DFT results

maslovite (PtBiTe), Te_Pt^{0}, 24-atom supercell / r2SCAN / density of states within about 0.4 eV of the Fermi energy 0.391 states/eV per atom
RhCo (space group P-6m2, hexagonal), Pd_Co, dopant: Pd, 8.33% / PBE / density of states within about 0.4 eV of the Fermi energy 1.175 states/eV per atom / spin polarization around the Fermi energy -21.56 % / total spin moment ms of the cell 29.17 μ_B / maximum spin magnetic moment on a single atom 2.006 μ_B
SnSeTe, sheet / PBE / density of states within about 0.4 eV of the Fermi energy 0.285 states/eV per atom
C15 HfW2, Ti_Hf, 1 out of 8 / PBE / density of states within about 0.4 eV of the Fermi energy 0.465 states/eV per atom
NbSi3C4 (space group P3m1, trigonal), N_C (site 2 of 4), 1 out of 16 / PBEsol / density of states within about 0.4 eV of the Fermi energy 0.252 states/eV per atom
1T-titanium disulphide, with +1.5% equibiaxial strain applied parallel to (0001) / LDA / density of states within about 0.4 eV of the Fermi energy 0.229 states/eV per atom
InGa2SbAs2 (space group P3m1) / LDA (remark: doubtful) / density of states within about 0.4 eV of the Fermi energy 0.046 states/eV per atom
tungsten monoboride (WB) (space group C2/c, monoclinic), V_B^{0}, 32-atom supercell / r2SCAN+rVV10 / density of states within about 0.4 eV of the Fermi energy 0.311 states/eV per atom
zirconium trialuminide (ZrAl3) (space group C2/m, monoclinic), Ta_Zr, 1 out of 8 / r2SCAN / density of states within about 0.4 eV of the Fermi energy 0.258 states/eV per atom
HfTa3C4 (space group Pm-3m, cubic), B_C (next to 6 Ta), 1 out of 16 / r2SCAN (remark: doubtful) / density of states within about 0.4 eV of the Fermi energy 0.283 states/eV per atom
Fe2PdNi (space group P4/mmm, tetragonal) / r2SCAN / density of states within about 0.4 eV of the Fermi energy 0.588 states/eV per atom / spin polarization around the Fermi energy -55.64 % / maximum spin magnetic moment on a single atom 3.018 μ_B
WMoGe2Si2 (space group Amm2, orthorhombic) / PBE / density of states within about 0.4 eV of the Fermi energy 0.198 states/eV per atom
TiTaCN (space group R3m, rhombohedral), S_C, 1 out of 7 / r2SCAN+SOC / density of states within about 0.4 eV of the Fermi energy 0.376 states/eV per atom
AlB2-type tantalum diboride, Hf_Ta, (0001)-oriented, in-plane biaxial strain of +0.75%, 1 of 8 sites doped / PBE / density of states within about 0.4 eV of the Fermi energy 0.313 states/eV per atom
Si5C4Ge (space group Cm, monoclinic), N_C (site 4 of 4), dopant: N, 12.5% / r2SCAN / density of states within about 0.4 eV of the Fermi energy 0.129 states/eV per atom
BiVC2 (space group P3m1, trigonal) / r2SCAN+rVV10 / density of states within about 0.4 eV of the Fermi energy 0.452 states/eV per atom
NbTaS2Se2 (space group P3m1, trigonal), As_S (next to 3 Ta), 1 out of 8 / vdW-DF2 / density of states within about 0.4 eV of the Fermi energy 0.614 states/eV per atom
Ga2NAs (space group P3m1, trigonal), O_N (site 2 of 3), dopant: O, 16.7% / PBEsol / density of states within about 0.4 eV of the Fermi energy 0.146 states/eV per atom
Rh2Sn (space group Pnma), In substituting for Sn, 25% In / r2SCAN / density of states within about 0.4 eV of the Fermi energy 0.682 states/eV per atom
CuMnSb (space group I-4m2, tetragonal), Cd_Sb, 1 out of 8 / PBEsol / density of states within about 0.4 eV of the Fermi energy 0.419 states/eV per atom / total spin moment ms of the cell 0.081 μ_B / maximum spin magnetic moment on a single atom 3.761 μ_B
MnZn5O6 (space group P3m1), Ga substituting for Zn (site 4 of 5), 20% Ga / r2SCAN / density of states within about 0.4 eV of the Fermi energy 0.077 states/eV per atom / spin polarization around the Fermi energy 1.60 % / total spin moment ms of the cell 5.025 μ_B / maximum spin magnetic moment on a single atom 4.472 μ_B
HfNb3O8 (space group R-3m, rhombohedral) / RPBE / density of states within about 0.4 eV of the Fermi energy 0.567 states/eV per atom
V2TaMoC4 (space group C2/m) / PBEsol / density of states within about 0.4 eV of the Fermi energy 0.484 states/eV per atom
IrSe2 (space group Pa-3) / SCAN / density of states within about 0.4 eV of the Fermi energy 0.693 states/eV per atom
Ni6GeSi (space group P4/mmm, tetragonal) / PBEsol (remark: doubtful) / density of states within about 0.4 eV of the Fermi energy 0.567 states/eV per atom
Fe3Co (space group P4/mmm, tetragonal), Pd_Co, dopant: Pd, 25% / rev-vdW-DF2 / density of states within about 0.4 eV of the Fermi energy 0.783 states/eV per atom / spin polarization around the Fermi energy -23.92 % / total spin moment ms of the cell 36.18 μ_B / maximum spin magnetic moment on a single atom 2.621 μ_B
Hf2Ti3CN4 (space group R3m, rhombohedral), Ti_Hf^{0} (next to 3 C and 3 N), 40-atom supercell / PBE / density of states within about 0.4 eV of the Fermi energy 0.362 states/eV per atom
NbWMo2S8 (space group Pmm2, orthorhombic), V_S^{0} (next to 2 Mo and 1 Nb), 24-atom supercell / GFN1-xTB (tight binding) / density of states within about 0.4 eV of the Fermi energy 0.257 states/eV per atom
TaWCo6 (space group P4/mmm, tetragonal), Fe_W, 1 out of 4 / PBEsol / density of states within about 0.4 eV of the Fermi energy 1.067 states/eV per atom / spin polarization around the Fermi energy 4.43 % / total spin moment ms of the cell 5.75 μ_B / maximum spin magnetic moment on a single atom 2.712 μ_B
HfTiSe2Te2 (space group P3m1) / PBEsol / density of states within about 0.4 eV of the Fermi energy 0.366 states/eV per atom
SnSiGe2 (space group R3m, rhombohedral) / LAK / density of states within about 0.4 eV of the Fermi energy 0.039 states/eV per atom
SnPb3 (space group Cm, monoclinic) / PBE / density of states within about 0.4 eV of the Fermi energy 0.299 states/eV per atom